{"formula": "LaTaO4", "sg": "Cmc21", "case": "+3% biaxial strain in the (100) plane, other dimensions held", "xc": "r2SCAN+SOC", "strain energy [meV/atom]": 19.74, "avg. in-plane stress (+ = tension) [GPa]": 7.144}
{"formula": "Al2PSb", "sg": "No. 156", "case": "-3% uniaxial deformation along [11-20]", "xc": "TM", "strain energy [meV/atom]": 6.985, "σ_uniaxial (tensile > 0) [GPa]": -3.119}
{"formula": "Sn6Si3Ge", "sg": "No. 160", "case": "+1% uniaxial deformation along [11-20]", "xc": "MACE-MPA-0 (machine-learned potential)", "strain energy [meV/atom]": 0.426, "σ_uniaxial (tensile > 0) [GPa]": 0.469}
{"formula": "zinc-blende CdS", "sg": "No. 216", "case": "+0.8% uniaxial deformation along [111]", "xc": "DFT (PBEsol)", "strain energy [meV/atom]": 0.343, "σ_uniaxial (tensile > 0) [GPa]": 0.559}
{"formula": "Au2ScYGe2", "sg": "No. 156", "case": "-0.8% (0001) biaxial strain", "xc": "PET-OMat-S (machine-learned potential)", "strain energy [meV/atom]": 1.760, "avg. in-plane stress (+ = tension) [GPa]": -1.797}
{"formula": "Sr2TeI2", "sg": "No. 164", "case": "+1% (0001) biaxial strain", "xc": "vdW-DF-cx", "strain energy [meV/atom]": 0.892, "avg. in-plane stress (+ = tension) [GPa]": 0.354}
{"formula": "Sb4AlNAs4", "sg": "No. 82", "case": "+1% uniaxial deformation along [110]", "xc": "PET-OMAD-S (machine-learned potential)", "remark": "doubtful: the cells may differ in a second way, such as a distortion that only some of them made, so their differences needn't come from the stated change", "strain energy [meV/atom]": -0.008, "σ_uniaxial (tensile > 0) [GPa]": 0.182}
{"formula": "B1 CsF", "case": "+0.75% (001) biaxial strain", "xc": "PET-MAD-S 1.6 (machine-learned potential)", "strain energy [meV/atom]": 0.533, "avg. in-plane stress (+ = tension) [GPa]": 0.402}